Simulation summary

Formula; Space group; Method; Result
cubic B3AsS6; No. 205; r²SCAN; mean atomic volume 25 A^3/atom
tetragonal La4Zn3Sb8; No. 115; r2SCAN+rVV10; mean atomic volume 27 A^3/atom
hexagonal Ba2CaF6; No. 189; r2SCAN, of the electrons alone, at long wavelengths; "index of refraction (n) 1.573; refractive index anisotropy (Δn) 0.008"
rhombohedral CsTl3I4; No. 166; r²SCAN; theoretical minimum direct energy gap 2.85 eV